Computed values

[r²SCAN+rVV10] wurtzite AlN(0001) capacitor with shorted WSi₂(110) electrodes, 8 cation planes thick, tetragonal WSi2 strained to fit the film, abrupt single-domain model, polarized from bottom to top, with one N moved from the film's outermost layer into the electrode at the top interface, one per 75 Å², neutral cell, planes counted from the interface that the polarization points away from (remark: not checked against measurements; an electrode reconstructed): mean QTAIM charge of the cations in cation plane 1 = 2.39 e, mean QTAIM charge of the cations in cation plane 2 = 2.40 e, mean QTAIM charge of the cations in cation plane 3 = 2.40 e, mean QTAIM charge of the cations in cation plane 4 = 2.40 e, mean QTAIM charge of the cations in cation plane 5 = 2.40 e, mean QTAIM charge of the cations in cation plane 6 = 2.40 e